Q: What does DFT (PBEsol) give for LiRhPtBi intermetallic [F-43m]?
A: The energy of formation is -0.20 eV per atom.

Task: estimate the PBE+D3 result for Ga4 Se1 Te3 [P-6m2] (remark: doubtful: it includes the strain energy of another functional's geometry).
Answer: energy of formation -0.40 eV per atom

Q: What does SevenNet-0 (machine-learned potential) give for GeSiO4 [I41md]?
A: The energy of formation is -2.12 eV per atom.

Q: What does PET-OMat-S (machine-learned potential) give for C1 Ge2 Si2 Sn1 [Imm2]?
A: The energy of formation is 0.36 eV per atom.